polar orthorhombic (Pca21) Hf0.5Zr0.5O2 with Gd on 6.25% of the cation sites and compensating vacancies on 1.56% of the O sites, clamped to the polar phase's (001) plane at -1% biaxial strain, in its own lowest orientation, one quasi-random Hf15Zr15Gd2O63 cell | r2SCAN+rVV10 (remark: not checked against measurements) | energy relative to the polar orthorhombic Pca2_1 film 0.0 meV per formula unit
polar Pca2₁ Hf$_{0.5}$Zr$_{0.5}$O$_2$ containing Mg on 3.12% of cation sites together with compensating O-site vacancies on 1.56% of O sites, coherent with the (111) plane of the polar phase at +3% biaxial strain, in its own most stable orientation, one SQS supercell (Zr$_{16}$Hf$_{15}$MgO$_{63}$) | r2SCAN+rVV10 (remark: not checked against measurements) | energy relative to the polar orthorhombic Pca2_1 film 0.0 meV per formula unit
polar orthorhombic (Pca21) Hf0.5Zr0.5O2 with Y on 6.25% of the cation sites and compensating vacancies on 1.56% of the O sites, clamped to the polar phase's (111) plane at -1% biaxial strain, in its own lowest orientation, one quasi-random Hf15Zr15Y2O63 cell | DFT-r2SCAN (remark: not checked against measurements) | energy relative to the polar orthorhombic Pca2_1 film -0.1 meV per formula unit
vacancy-compensated Al-doped ZrO$_2$ (monoclinic, P21/c) with 6.25% Al on cation sites and 1.56% vacancies on O sites, coherent with the (001) plane of the polar phase at -3% biaxial strain, in its own most stable orientation, one SQS supercell (Zr$_{30}$Al$_2$O$_{63}$) | DFT-r2SCAN (remark: not checked against measurements) | energy relative to the polar orthorhombic Pca2_1 film -37.0 meV per formula unit
polar Pca2₁ HfO$_2$ containing Al on 6.25% of cation sites together with compensating O-site vacancies on 1.56% of O sites, coherent with the (111) plane of the polar phase at -2% biaxial strain, in its own most stable orientation, one SQS supercell (Hf$_{30}$Al$_2$O$_{63}$) | DFT-r2SCAN (remark: not checked against measurements; the polar phase is strongly distorted; the best-oriented polar phase is strongly distorted) | energy relative to the polar orthorhombic Pca2_1 film 0.0 meV per formula unit
tetragonal (P42/nmc) HfO2 with Ce on 6.25% of the cation sites, clamped to the polar phase's (001) plane at -2% biaxial strain, in its own lowest orientation, one quasi-random Hf30Ce2O64 cell | DFT-PBEsol (remark: the same calculation in r2SCAN+rVV10 missed its lab check) | energy relative to the polar orthorhombic Pca2_1 film 50.2 meV per formula unit
polar Pca2₁ HfO$_2$ containing Ca on 3.12% of cation sites together with compensating O-site vacancies on 1.56% of O sites, coherent with the (001) plane of the polar phase at -3% biaxial strain, in its own most stable orientation, one SQS supercell (Hf$_{31}$CaO$_{63}$) | r2SCAN+rVV10 (remark: not checked against measurements) | energy relative to the polar orthorhombic Pca2_1 film -64.2 meV per formula unit
Ge-substituted ZrO$_2$ with the tetragonal P42/nmc structure and an Ge cation fraction of 6.25%, coherent with the (111) plane of the polar phase at +2% biaxial strain, in its own most stable orientation, one SQS supercell (Zr$_{30}$Ge$_2$O$_{64}$) | DFT-PBEsol (remark: the same calculation in r2SCAN+rVV10 missed its lab check; the polar phase is strongly distorted; the tetragonal cell is distorted, and is tetragonal only on average) | energy relative to the polar orthorhombic Pca2_1 film -15.8 meV per formula unit
monoclinic (P21/c) Hf0.5Zr0.5O2 with Al on 6.25% of the cation sites and compensating vacancies on 1.56% of the O sites, clamped to the polar phase's (111) plane at +2% biaxial strain, in its own lowest orientation, one quasi-random Hf15Zr15Al2O63 cell | HSE06 on r2SCAN+rVV10 geometries (remark: not checked against measurements) | energy relative to the polar orthorhombic Pca2_1 film 11.5 meV per formula unit
polar orthorhombic (Pca21) HfO$_2$ with Si on 6.25% of the cation sites, coherent with the (111) plane of the polar phase at -1% biaxial strain, in its own most stable orientation, one SQS supercell (Hf$_{30}$Si$_2$O$_{64}$) | DFT-PBEsol (remark: not checked against measurements) | energy relative to the polar orthorhombic Pca2_1 film 0.0 meV per formula unit
polar Pca2₁ ZrO$_2$ containing Y on 6.25% of cation sites together with compensating O-site vacancies on 1.56% of O sites, coherent with the (001) plane of the polar phase at 0% biaxial strain, in its own most stable orientation, one SQS supercell (Zr$_{30}$Y$_2$O$_{63}$) | r2SCAN+rVV10 (remark: not checked against measurements) | energy relative to the polar orthorhombic Pca2_1 film 0.0 meV per formula unit
Ce-substituted ZrO$_2$ with the tetragonal P42/nmc structure and an Ce cation fraction of 6.25%, coherent with the (111) plane of the polar phase at -3% biaxial strain, in its own most stable orientation, one SQS supercell (Zr$_{30}$Ce$_2$O$_{64}$) | DFT-r2SCAN (remark: the same calculation in r2SCAN+rVV10 missed its lab check; the tetragonal cell is distorted, and is tetragonal only on average) | energy relative to the polar orthorhombic Pca2_1 film -42.7 meV per formula unit
t-Hf$_{0.5}$Zr$_{0.5}$O$_2$:La (P42/nmc) with 6.25% La on the cation sublattice and 1.56% charge-compensating V_O on the O sublattice, coherent with the (001) plane of the polar phase at -1% biaxial strain, in its own most stable orientation, one SQS supercell (Hf$_{15}$Zr$_{15}$La$_2$O$_{63}$) | HSE06 on r2SCAN+rVV10 geometries (remark: the same calculation in r2SCAN+rVV10 missed its lab check) | energy relative to the polar orthorhombic Pca2_1 film 20.8 meV per formula unit
Hf$_{0.5}$Zr$_{0.5}$O$_2$ in the antipolar orthorhombic phase, space group Pbca (No. 61), coherent with the (111) plane of the polar phase at +3% biaxial strain, in its own most stable orientation, one SQS supercell (Hf$_{16}$Zr$_{16}$O$_{64}$) | r2SCAN+rVV10 (remark: not checked against measurements) | energy relative to the polar orthorhombic Pca2_1 film 2.0 meV per formula unit
tetragonal (P42/nmc) HfO2, clamped to the polar phase's (111) plane at -3% biaxial strain, in its own lowest orientation | r2SCAN+rVV10 (remark: this method missed its lab check; the tetragonal cell is distorted, and is tetragonal only on average) | energy relative to the polar orthorhombic Pca2_1 film -7.5 meV per formula unit
polar orthorhombic (Pca21) Hf0.5Zr0.5O2 with Ce on 6.25% of the cation sites, clamped to the polar phase's (001) plane at -1% biaxial strain, in its own lowest orientation, one quasi-random Hf15Zr15Ce2O64 cell | HSE06 on r2SCAN+rVV10 geometries (remark: not checked against measurements) | energy relative to the polar orthorhombic Pca2_1 film 0.0 meV per formula unit
tetragonal (P42/nmc) ZrO2 with Mg on 3.12% of the cation sites and compensating vacancies on 1.56% of the O sites, clamped to the polar phase's (111) plane at 0% biaxial strain, in its own lowest orientation, one quasi-random Zr31MgO63 cell | HSE06 on r2SCAN+rVV10 geometries (remark: the same calculation in r2SCAN+rVV10 missed its lab check) | energy relative to the polar orthorhombic Pca2_1 film 22.1 meV per formula unit
Ti-substituted ZrO$_2$ with the tetragonal P42/nmc structure and an Ti cation fraction of 6.25%, coherent with the (111) plane of the polar phase at -3% biaxial strain, in its own most stable orientation, one SQS supercell (Zr$_{30}$Ti$_2$O$_{64}$) | HSE06 on r2SCAN+rVV10 geometries (remark: the same calculation in r2SCAN+rVV10 missed its lab check; the tetragonal cell is distorted, and is tetragonal only on average) | energy relative to the polar orthorhombic Pca2_1 film -51.6 meV per formula unit
monoclinic (P21/c) Hf0.5Zr0.5O2 with Ca on 3.12% of the cation sites and compensating vacancies on 1.56% of the O sites, clamped to the polar phase's (111) plane at +1% biaxial strain, in its own lowest orientation, one quasi-random Zr16Hf15CaO63 cell | HSE06 on r2SCAN+rVV10 geometries (remark: not checked against measurements) | energy relative to the polar orthorhombic Pca2_1 film 34.8 meV per formula unit
ZrO$_2$ in space group Pca2₁ (No. 29), ε$_{xx}$ = ε$_{yy}$ = -3% referred to the polar phase's (001) plane, this phase's own lowest-energy orientation | DFT (LDA) (remark: not checked against measurements) | energy relative to the polar orthorhombic Pca2_1 film -65.4 meV per formula unit
antipolar orthorhombic (Pbca) HfO$_2$ doped with 3.12 cat.% Sr, charge-compensated by oxygen vacancies on 1.56% of the O sites, coherent with the (001) plane of the polar phase at +3% biaxial strain, in its own most stable orientation, one SQS supercell (Hf$_{31}$SrO$_{63}$) | r2SCAN+rVV10 (remark: not checked against measurements) | energy relative to the polar orthorhombic Pca2_1 film -40.4 meV per formula unit
vacancy-compensated Ba-doped HfO$_2$ (monoclinic, P21/c) with 3.12% Ba on cation sites and 1.56% vacancies on O sites, coherent with the (111) plane of the polar phase at +3% biaxial strain, in its own most stable orientation, one SQS supercell (Hf$_{31}$BaO$_{63}$) | DFT (LDA) (remark: not checked against measurements) | energy relative to the polar orthorhombic Pca2_1 film -49.0 meV per formula unit
polar Pca2₁ ZrO$_2$ containing Ba on 3.12% of cation sites together with compensating O-site vacancies on 1.56% of O sites, coherent with the (111) plane of the polar phase at -2% biaxial strain, in its own most stable orientation, one SQS supercell (Zr$_{31}$BaO$_{63}$) | HSE06 on r2SCAN+rVV10 geometries (remark: not checked against measurements) | energy relative to the polar orthorhombic Pca2_1 film 0.0 meV per formula unit
antipolar orthorhombic (Pbca) ZrO$_2$ doped with 3.12 cat.% Sr, charge-compensated by oxygen vacancies on 1.56% of the O sites, coherent with the (001) plane of the polar phase at +2% biaxial strain, in its own most stable orientation, one SQS supercell (Zr$_{31}$SrO$_{63}$) | DFT (LDA) (remark: not checked against measurements) | energy relative to the polar orthorhombic Pca2_1 film -25.1 meV per formula unit
polar Pca2₁ Hf$_{0.5}$Zr$_{0.5}$O$_2$ containing Ga on 6.25% of cation sites together with compensating O-site vacancies on 1.56% of O sites, coherent with the (111) plane of the polar phase at +1% biaxial strain, in its own most stable orientation, one SQS supercell (Hf$_{15}$Zr$_{15}$Ga$_2$O$_{63}$) | HSE06 on r2SCAN+rVV10 geometries (remark: not checked against measurements) | energy relative to the polar orthorhombic Pca2_1 film 0.0 meV per formula unit
polar Pca2₁ ZrO$_2$ containing Sc on 6.25% of cation sites together with compensating O-site vacancies on 1.56% of O sites, coherent with the (001) plane of the polar phase at +1% biaxial strain, in its own most stable orientation, one SQS supercell (Zr$_{30}$Sc$_2$O$_{63}$) | DFT (LDA) (remark: not checked against measurements) | energy relative to the polar orthorhombic Pca2_1 film -4.8 meV per formula unit
vacancy-compensated Gd-doped ZrO$_2$ (monoclinic, P21/c) with 6.25% Gd on cation sites and 1.56% vacancies on O sites, coherent with the (001) plane of the polar phase at -3% biaxial strain, in its own most stable orientation, one SQS supercell (Zr$_{30}$Gd$_2$O$_{63}$) | DFT-PBEsol (remark: not checked against measurements; the monoclinic phase is strongly distorted) | energy relative to the polar orthorhombic Pca2_1 film -20.6 meV per formula unit
monoclinic (P21/c) Hf0.5Zr0.5O2 with Sc on 6.25% of the cation sites and compensating vacancies on 1.56% of the O sites, clamped to the polar phase's (001) plane at -1% biaxial strain, in its own lowest orientation, one quasi-random Hf15Zr15Sc2O63 cell | DFT-r2SCAN (remark: not checked against measurements) | energy relative to the polar orthorhombic Pca2_1 film -44.1 meV per formula unit